Computed values

[r2SCAN] S substituting for Al at the (112)[1-10] symmetric tilt grain boundary in θ-CuAl2, substituting for Al 0.6 Å from the boundary plane, one solute atom per 0.83 nm² (remark: not checked against measurements): ΔE_seg from a substitutional site in bulk CuAl2 (negative = attractive) = -0.43 eV